tetragonal BaMg2Ge2 [I4/mmm, no. 139], free holes | HSE06 + spin-orbit coupling | highest power factor over relaxation time (300 K): 1.2 ×10¹⁰ W/(m K² s) | highest power factor over relaxation time (600 K): 5.4 ×10¹⁰ W/(m K² s) | highest power factor over relaxation time (900 K): 9.0 ×10¹⁰ W/(m K² s)
rhombohedral Ba3ZnPtO6 [R-3c, no. 167], electrons as charge carriers | HSE06 + spin-orbit coupling (remark: The electrons are so heavy that they may hop rather than move in bands, which the calculation assumes) | highest power factor over relaxation time (300 K): 11 ×10¹⁰ W/(m K² s) | highest power factor over relaxation time (600 K): 15 ×10¹⁰ W/(m K² s) | highest power factor over relaxation time (900 K): 15 ×10¹⁰ W/(m K² s)
Pb2Te3 [C2/c], electrons | HSE06 + spin-orbit coupling | highest power factor over relaxation time (300 K): 9.8 ×10¹⁰ W/(m K² s) | highest power factor over relaxation time (600 K): 24 ×10¹⁰ W/(m K² s) | highest power factor over relaxation time (900 K): 38 ×10¹⁰ W/(m K² s)
Cu2HgGeSe2S2 [C2], electrons | HSE06 + spin-orbit coupling | highest power factor over relaxation time (300 K): 1.7 ×10¹⁰ W/(m K² s) | highest power factor over relaxation time (600 K): 7.1 ×10¹⁰ W/(m K² s) | highest power factor over relaxation time (900 K): 15 ×10¹⁰ W/(m K² s)
monoclinic Ba2SrB2S6 [C2/m, no. 12], electrons as charge carriers | HSE06 + spin-orbit coupling | highest power factor over relaxation time (300 K): 6.9 ×10¹⁰ W/(m K² s) | highest power factor over relaxation time (600 K): 19 ×10¹⁰ W/(m K² s) | highest power factor over relaxation time (900 K): 28 ×10¹⁰ W/(m K² s)
SrPO3F [P21/c], holes | r2SCAN + spin-orbit coupling (remark: The holes are so heavy that they may hop rather than move in bands, which the calculation assumes) | highest power factor over relaxation time (300 K): 9.3 ×10¹⁰ W/(m K² s) | highest power factor over relaxation time (600 K): 11 ×10¹⁰ W/(m K² s) | highest power factor over relaxation time (900 K): 11 ×10¹⁰ W/(m K² s)
tetragonal CuZn2AlTe4 [I-42m, no. 121], electrons as charge carriers | HSE06 + spin-orbit coupling | highest power factor over relaxation time (300 K): 21 ×10¹⁰ W/(m K² s) | highest power factor over relaxation time (600 K): 67 ×10¹⁰ W/(m K² s) | highest power factor over relaxation time (900 K): 110 ×10¹⁰ W/(m K² s)
hexagonal TbH3, free holes | r2SCAN + spin-orbit coupling (remark: The undoped crystal's own electrons and holes change the coefficient by 10 μV/K or more up to 10¹⁹ per cm³ at 300 K, up to 10¹⁹ at 600 K and up to 10²⁰ at 900 K, and the second set's often at heavier doping and lower temperature too. Those values hang on the gap, and on giving electrons and holes the same relaxation time. r2SCAN can close a real gap. In the DFT code and without spin-orbit coupling, HSE06 gives these bands a gap of 0.27 eV) | highest power factor over relaxation time (with a coefficient of at least 100 microvolt per K, 300 K): 2.3 ×10¹⁰ W/(m K² s) | highest power factor over relaxation time (with a coefficient of at least 100 microvolt per K, 600 K): 6.2 ×10¹⁰ W/(m K² s) | highest power factor over relaxation time (with a coefficient of at least 100 microvolt per K, 900 K): 11 ×10¹⁰ W/(m K² s)